Compound	Symmetry	Functional	Remark	Energy difference ΔE with respect to the Pm phase [meV per atom]
RhCo	Pm-3m	r2SCAN	doubtful: it includes the strain energy of another functional's geometry	-58.69
PtAu	P-6m2	PET-OMAD-S (machine-learned potential)	-	-11.50
TaNbCN	R3m	PET-OMAD-S (machine-learned potential)	-	-56.26
wurtzite Si0.5Ge0.5	P6_3mc	optB86b-vdW	doubtful: it includes the strain energy of another functional's geometry	18.59